Task: estimate the ωB97X-D3(BJ) result for the transition state of the gas-phase silylation Cu(iPr-amd) + SiH2Cl2 → Cu(SiHCl2) + HiPr-amd (singlet path; HiPr-amd: N,N'-diisopropylacetamidine, iPr-amd: N,N'-diisopropylacetamidinate).
Answer: Cu-N distance (breaking bond) 1.88 Å, Cu-N Mayer bond order (breaking bond) 0.72, H-Si distance (breaking bond) 1.69 Å, H-Si Mayer bond order (breaking bond) 0.74, Cu-Si distance (forming bond) 2.66 Å and Cu-Si Mayer bond order (forming bond) 0.17

Q: What does HSE06 ΔSCF give for an O atom (bonded to 3 Hf at 2.05 to 2.28 Å; 4.0 Å from the defect's centre; 2.8 Å into the amorphous HfO2 from the interface) at an O vacancy with added 2 H (charge 0; at the interface) in a stack of Si(001) with an overlayer of HfO2 (remark: atoms' shifts narrowly missed their lab check; one small model of the interface)?
A: The core-level O 1s binding-energy shift (relative to the mean line inside the amorphous HfO2 without the defect) is -0.63 eV.